Simulation summary

Cl [#64] (P = 6 GPa) was studied in vdW-DF-cx, where its electron band mass equals 4.40 mₑ.
ZrS2 [#186] (biaxially strained by -0.5% in the (0001) plane) was studied in r²SCAN+D3(BJ) (remark: doubtful: the result may have an error that comes from the set-up or the analysis), where its electron band mass equals 0.74 mₑ.
Within GFN1-xTB (tight binding), WSSe [#6] (remark: doubtful: it relaxed to a cell whose proportions differ from the given one's by over 8%) is found to have an electron band mass of 0.74 mₑ.
SrHfO3 [#63] (+2% [100] uniaxial strain) was studied in r²SCAN, where its electron band mass equals 0.55 mₑ.
NaCdAsO4 [I-4] (on the lattice of NaZnAsO4) was studied in HSEsol, where its electron band mass equals 0.41 mₑ.
Within rev-vdW-DF2, In3GaS4 [#8] ((100) plane strained biaxially by +2%, remaining dimensions unchanged) is found to have an electron band mass of 0.11 mₑ.
Within HSE12s, CsHgTlCl6 [#149] is found to have an electron band mass of 0.88 mₑ.
Within HSE, thortveitite-type Sc2Si2O7 (P = 10 GPa) is found to have an electron band mass of 1.69 mₑ.
Within r²SCAN, CdTe2O5 [C2/c] is found to have an electron band mass of 0.42 mₑ.
Within r²SCAN, RbAgF6 [#148] (remark: doubtful: two programs disagree under PBEsol) is found to have an electron band mass of 5.17 mₑ.
CO2 [#136] was studied in r²SCAN+rVV10, where its electron band mass equals 0.70 mₑ.
KCO2H [#63] (biaxially strained by -2% in the (100) plane) was studied in r²SCAN, where its electron band mass equals 2.34 mₑ.
C8H12N4 [#2] (-1.2% [001] uniaxial strain) was studied in r²SCAN+D3(BJ), where its electron band mass equals 3.44 mₑ.
SrTl2MoWO8 [#160] was studied in GGA-PBEsol, where its electron band mass equals 1.76 mₑ.
Within GGA-PBEsol, MgAl2Se2Te2 [#5] is found to have an electron band mass of 0.29 mₑ.
CaMgO2 [#59] was studied in PBEsol+U, where its electron band mass equals 0.37 mₑ.
Within GLLB-SC, SiO2 [#9] is found to have an electron band mass of 0.61 mₑ. In the lab, SiO2 (amorphous) shows an electron mass of 0.5 m_e (film, tunnelling effective mass, thermally grown thin oxide, Fowler-Nordheim tunnelling).
AgGaP2Se6 [#163] (biaxially strained by -0.5% in the (0001) plane) was studied in r²SCAN+D3(BJ), where its electron band mass equals 0.22 mₑ.
Within rVV10, C2N2Te3 [#62] is found to have an electron band mass of 0.64 mₑ.
Within GGA-PBEsol, Sn4Hg2S3Te3 [Pm] is found to have an electron band mass of 0.15 mₑ.
Na2SiMoN4 [#82] (at the lattice parameters of Na2GeMoN4) was studied in GGA-PBEsol, where its electron band mass equals 1.59 mₑ.
BaSrZr2O6 [#123] was studied in MS2, where its electron band mass equals 0.50 mₑ.
K2BaSiSe4 [#121] was studied in r²SCAN, where its electron band mass equals 0.31 mₑ.
Na3SeO4F [#140] was studied in LAK, where its electron band mass equals 0.56 mₑ.
Within GLLB-SC, SnO [#64] is found to have an electron band mass of 0.34 mₑ.
Within rev-vdW-DF2, WSI4 [P-1] is found to have an electron band mass of 1.66 mₑ.
Within revTPSS, Ca2ZrTiO6 [#123] (remark: doubtful) is found to have an electron band mass of 0.67 mₑ.
Within rev-vdW-DF2, HfZrPdS6 [#1] (biaxially strained by -1% in the (010) plane) (remark: doubtful) is found to have an electron band mass of 0.73 mₑ.
LiLuS2 [#166] (biaxially strained by -1.5% in the (0001) plane) was studied in TM, where its electron band mass equals 0.41 mₑ.
Within rVV10, C23H12F3NO6Se4 [#2] (at the lattice parameters of C23H12F3NO6S4) (remark: doubtful) is found to have an electron band mass of 5.28 mₑ.
Within r²SCAN, C6H8As2 [#14] is found to have an electron band mass of 0.42 mₑ.
Within r²SCAN, MgBi2O6 [#162] is found to have an electron band mass of 0.20 mₑ.